Compound  Symmetry  Method  Result
rhombohedral Cu2RuTe3  R-3m  r²SCAN+rVV10  E_f -0.03 eV atom⁻¹
triclinic MoTcBr7  P-1  r²SCAN+rVV10  mean atomic volume 27.0 Å^3/atom